DFT results

According to PBE, a two-dimensional structure of NiTa₂Se₅ (+1.5% biaxial strain in its plane) has an average nearest-neighbor distance ⟨d_NN⟩ of 2.485 Å, a vertical distance between the top and bottom atoms of 4.297 Å, a shortest Ta–neighbor distance in the first coordination shell of 2.574 Å and a largest Ta–ligand distance in the first coordination shell of 2.852 Å.
According to PBEsol, MgZn3Se2Te2 (P3m1) (on the lattice of MgCd3Se2Te2) has an average nearest-neighbor distance ⟨d_NN⟩ of 2.642 Å and a mean Zn-site bond distance (CN = 4) of 2.677 Å.